formula	symmetry	case	method	remark	result
rupture of the Si–N linkage upon H2PO4⁻ attack on Si(OH)F2–NHSiH3 (a molecular model of silicon nitride) in aqueous media	-	3 additional explicit water molecules, 1 M etchant, associative mechanism	ωB97M-V/SMD//B3LYP-D4	this method missed its lab check; ωB97M-V's Si-N barriers are far below those from measured etch rates	ΔE‡_elec(gas) contribution to ΔG‡ (25 °C) 11.5 kJ/mol; implicit-solvent correction to the activation free energy at 25 °C 13.5 kJ/mol; zero-point correction to the Gibbs free energy barrier at 25 °C -6.1 kJ/mol; thermal enthalpy contribution to the Gibbs free energy of activation at 25 °C -2.9 kJ/mol; −TΔ‡S (25 °C) 5.9 kJ/mol
HfO2	Pca21	W on Hf's site, net spin 2 μB at charge 0 and 3 μB at charge -1	r2SCAN + one-dimensional multiphonon theory with HSE06 coupling	from an extrapolated curve; such values missed their lab check badly, and real capture can be far faster	direct MPE electron capture cross section at room temperature (initial charge 0) 1.8e-15 cm²
otherwise uncovered (11-20) surface of InN	-	reaction NH2* → NH* + H* (decomposition of an adsorbed fragment; the group's H moves to a surface N atom that is three or more bonds from its site, and its N atom bonds to a surface In atom that is two bonds from its site) at two bonded surface atoms (In-NH2 and N-H), lateral cell area of 1.40 nm²	transition-state theory on HSE06-D3(BJ)//r2SCAN+rVV10	r2SCAN+rVV10 missed its lab check on barriers	base-10 logarithm of the barrier-crossing rate constant in s⁻¹ at 400 °C 4.7; base-10 logarithm of the barrier-crossing rate constant in s⁻¹ at 550 °C 6.1; base-10 logarithm of the barrier-crossing rate constant in s⁻¹ at 700 °C 7.0
α-AlF3(01-12) at its fivefold site	-	ligand transfer F* + AlCl(CH3)2 → Cl* + AlF(CH3)2, which hands Cl to a top Al atom (originally bonded to 5 F; already with 1 Cl in place of as many F), 1.92 nm² cell	rev-vdW-DF2//r2SCAN+rVV10	not checked against measurements; other bonds change too; the ligand ends on another atom	reaction energy from the deepest bound state found to the separated products 2.50 eV